DFT results

| Compound | Case | Functional | Maximum restoring force F_max on H [eV/Å] | Height gained by the hydrogen atom at the force maximum [Å] | Zenith angle of the direction of travel as the ejected H clears the surface [deg] | Surface-parallel component of the H kinetic energy at escape [eV] | Lattice kinetic energy as the departing H atom clears the slab [eV] | Largest slab-atom displacement at the moment the ejected H comes clear [Å] |
|---|---|---|---|---|---|---|---|---|
| β-Si3N4(0001) slab with 6.0 F atoms and 6.0 NH groups per nm² | recoil ejection of H from the surface, kick 50° from the outward normal at a random open azimuth to the H atom, which has 1 H-N bond to the surface and lies 0.45 Å below the highest atom, 1.50 nm² cell at 0 K, one trajectory after a recoil of 7.674 eV | r2SCAN molecular dynamics | 5.31 | 0.38 | 52 | 0.93 | 0.54 | 0.24 |